DFT results

Formula  System  Functional  Remark  Result
a free-standing (101) film of 8 cation layers cut from polar orthorhombic (Pca21) HfO2  polar axis c, at -3% biaxial strain, with 1 × (OH⁻ added on the positive face and H⁺ added on the negative face) per 34 Å² cell  HSE06 on r2SCAN+rVV10 geometries  not checked against measurements; sensitive to the arrangement of H; the k-mesh can miss a band edge  ionization energy (IE) of the surface toward which the polarization points 6.88 eV; ionization potential (IP) of the negative polar face 6.72 eV; electron affinity E_vac − E_C on the side with positive bound polarization charge 1.55 eV; electron affinity (EA) on the face with negative polarisation charge 1.39 eV; calculated VBM–CBM gap (counting any surface states) 5.33 eV
GaN(0001) surface precovered with 3/4 ML OH and 1/4 ML H₂O atop Ga, with 1.9 HCl per nm² then adsorbed  reaction HCl(g) → HCl(surface, split or whole), lateral cell area of 1.05 nm²  RPBE//r2SCAN+rVV10  not checked against measurements; a rebuilt layer, which a real surface needn't reach; the polar slab has an unscreened field; the starting surface has a lower form  mean reaction energy between zero coverage and this coverage -0.81 eV; coverage-averaged reaction energy, 1.0 nm⁻² → this coverage -0.86 eV